Simulation summary

## Ru4LaB4(110) (P42/n)
r2SCAN meta-GGA results
E_surf: 2.12 J/m^2

## Zn2CdMgTe4(001) (I-42m)
r2SCAN+rVV10 results
E_surf: 0.48 J/m^2

## Hg7SrRb16F32(112) (P4/mmm)
r2SCAN meta-GGA results
remark: perhaps lowered by a distortion
E_surf: 0.35 J/m^2

## Li5YS4 (P2/m), (201) surface
r2SCAN meta-GGA results
E_surf: 0.52 J/m^2